Calculations on one HF molecule in amorphous phase of GeO2 (most stable location in one simulation box, center-to-nearest-atom distance in undisturbed glass: 2.43 Å, shortest contact: H···O 1.50 Å) with r2SCAN on r2SCAN+rVV10 geometries (remark: not checked against measurements; a learned potential made the glass) yield an E(host + dissolved gas) − E(host) − E(free gas) of -0.51 eV.